DFT results

## WNbSi [Pmmn]
optB88-vdW results
volume: 16 Å³/atom